DFT results

compound, symmetry, theory, result
SiGe7, P-43m, AM05, isotropic shear modulus μ (Hill approximation) 49.34 GPa; Young's modulus (Voigt–Reuss–Hill average) 119.6 GPa; mixing energy relative to Si and Ge in the Fd-3m structure 9.060 meV per atom; νH 0.212; empirical Vickers hardness estimate 7.451 GPa; vL (polycrystal) 5.254 km/s
Hf5Zr, P-6m2, PET-MAD-S 1.6 (machine-learned potential), isotropic shear modulus μ (Hill approximation) 46.37 GPa; Young's modulus (Voigt–Reuss–Hill average) 117.1 GPa; elastic stiffness c11 146.6 GPa; elastic stiffness c12 60.46 GPa; elastic stiffness c13 33.36 GPa; elastic stiffness c33 192.1 GPa